- TaBr2F (space group C2/m): rev-vdW-DF2 ρ_calc 6.33 g/cm3, decomposition energy (negative if stable) 140 meV per atom, electronic density of states at the Fermi level N(EF) 0.41 per eV per atom
- trigonal SrBeAsH (space group P3m1): DFT (r2SCAN) r2SCAN electronic dielectric constant 7.74
- rhombohedral CaSiH (space group R-3m): DFT (r2SCAN) magnetic moment per atom 0.0 μB/atom
- orthorhombic K2TiO3 (space group Pna2_1): hybrid DFT (HSE06) calculated minimum direct band gap 5.69 eV
- cubic Cs2PdF6 (space group Fm-3m): DFT (r2SCAN) magnetic moment per atom 0.0 μB/atom
- trigonal CoGaCrS4 (space group P3m1): r2SCAN+rVV10 formation enthalpy -0.8 eV/atom
- tetragonal LiGaSnS4 (space group I-4): DFT (r2SCAN) r2SCAN electronic dielectric constant 5.12
- orthorhombic CaBiO2Br (space group Cmcm): hybrid DFT (HSE06) formation enthalpy -2.0 eV/atom
- SnSbSF3 (space group P1): hybrid DFT (HSE06) calculated minimum direct band gap 3.48 eV
- Ac3MgAlS7 (space group P63): DFT (r2SCAN) ρ_calc 5.31 g/cm3, decomposition energy (negative if stable) -29 meV per atom, E_coh 5.24 eV/atom
- rhombohedral MgIn2Se4 (space group R-3m): HSE06+D3 magnetic moment per atom 0.0 μB/atom
- defect chalcopyrite HgGa2S4 (space group I-4): r2SCAN, of the electrons alone, at long wavelengths n_max − n_min 0.062, index of refraction 2.480 [observed: size of the birefringence 0.06 (defect chalcopyrite, approximate), refractive index 2.428 (single crystal, at 1150 nm, along c, 293 K)]